DFT results

formula  symmetry  case  functional  remark  result
MnFe3Co3Pt  P4mm  -1% biaxial strain in the (001) plane  LDA  not the ground state; doubtful  E(ε) − E(0) 2.853 meV atom⁻¹; average in-plane stress (tensile positive) -4.550 GPa
Na2AgTlF6  R3  at 2.5 GPa  PET-OMat-S (machine-learned potential)  -  average volume per atom 15 Å³/atom
trigonal Mo₃Ru₂V₄  P-3m1  -  HSE06  -  computed electronic band gap 0.0 eV
Sc4IrAg2Zn  R-3m  at 12 GPa  PBEsol  -  average DOS within approximately ±0.2 eV of the Fermi level 0.718 states/eV per atom
hexagonal Ga₂La  P6/mmm  under uniaxial strain of +2% in the [1-100] direction, other dimensions fixed  PBEsol  without LO-TO splitting  highest phonon wavenumber at q = 0 (without LO–TO splitting) 239 cm-1
rhombohedral Cs₂HgRb₂Sb₂  R-3m  +1% isotropic strain within the (0001) plane  HSE06  -  computed direct band gap 1.400 eV; hole conductivity effective mass (directional harmonic mean) 1.233 m_0; E(ε) − E(0) 0.693 meV atom⁻¹; average in-plane stress (tensile positive) 0.206 GPa
orthorhombic Ag₂Sn₂Sr  Pmmn  -  r²SCAN+SOC  -  E_f -0.4 eV per atom
W3Ti2Si2C7  R3m  at 6 GPa  optB88-vdW  doubtful: the average over energy may be far from the value at the Fermi level itself, and can even change the other way  average DOS within approximately ±0.4 eV of the Fermi level 0.402 states/eV per atom
tetragonal AlCa₅Pb₄  P4/mmm  -  PET-OMAD-S (machine-learned potential)  without LO-TO splitting  highest phonon wavenumber at q = 0 (without LO–TO splitting) 215 cm-1
trigonal Mo₇Ni₂Rh  P3m1  -  PET-OMat-S (machine-learned potential)  without LO-TO splitting  highest phonon wavenumber at q = 0 (without LO–TO splitting) 241 cm-1
trigonal Al₂Hf₆O  P-3m1  -  PBEsol+SOC  -  average DOS within approximately ±0.2 eV of the Fermi level 0.944 states/eV per atom
trigonal Al₂O₆W  P-31m  -  RPA@r²SCAN  -  E_f -2.8 eV per atom